Calculated properties

Q: What does DFT-PBEsol give for the band of the C-H stretch of CH bonded to three Si (one mode per cell) at the reacting site after the step PH3(g) → PH2* + H* (at the two atoms of one dimer (bare Si and bare C)) on clean Si(001)-(2×1) surface (2.4 nm² surface cell) (remark: not checked against measurements; the product may have lower forms; rough, from few k-points)?
A: The infrared intensity (per cell, summed over both in-plane directions) is 8.3 km/mol.

Task: estimate the r²SCAN+rVV10 result for the band of the bend of OH bonded to Si (the higher in wavenumber of 2 such; 7 modes per cell) on α-quartz SiO2(0001) with 9.7 geminal silanols per nm² (1.4 nm² surface cell) (remark: not checked against measurements).
Answer: infrared intensity (per cell, field normal to the surface) 26 km/mol